DFT results

Task: estimate the r2SCAN+rVV10//rev-vdW-DF2 result for the reaction CH3CH(CH3)OH* → CH3C(CH3)OH* + H* on Ru(0001) precovered with 2.9 PF3 per nm² (1.02 nm² cell) (remark: the same calculation in rev-vdW-DF2 missed its lab check on clean surfaces' barriers; any barrier to entering the layer is left out).
Answer: transition-state energy relative to the gas-phase reactant -0.45 eV

Task: estimate the RPBE//rev-vdW-DF2 result for the loss of one F atom from adsorbed IrF<sub>6</sub> to the Ir(211) surface, leaving IrF<sub>5</sub>* and F*, at a silicon precoverage of 3.7 atoms per nm² (1.09 nm² surface supercell) (remark: further bonds break past the saddle; the top lies below the separated reactants or products).
Answer: transition-state energy relative to the gas-phase reactant -2.83 eV

Task: estimate the optB88-vdW//rev-vdW-DF2 result for the elementary step HCOOH* → COOH* + H* on CO-covered Mo(321) with 9.0 preadsorbed CO per nm² (1.11 nm² surface supercell) (remark: the same calculation in rev-vdW-DF2 missed its lab check on clean surfaces' barriers; the layer has a lower arrangement that the search missed; the layer rearranges into a higher form than its reference, and a lower one may exist; the search may have missed a lower arrangement of the layer; any barrier to entering the layer is left out).
Answer: transition-state energy relative to the gas-phase reactant -0.70 eV

Task: estimate the optB88-vdW//rev-vdW-DF2 result for the loss of one H atom from adsorbed BH<sub>3</sub> to the Rh(211) surface, leaving BH<sub>2</sub>* and H*, at a chlorine precoverage of 5.6 atoms per nm² (1.07 nm² surface supercell) (remark: the same calculation in rev-vdW-DF2 missed its lab check on clean surfaces' barriers; any barrier to entering the layer is left out; the top lies below the separated reactants or products).
Answer: transition-state energy relative to the gas-phase reactant -1.58 eV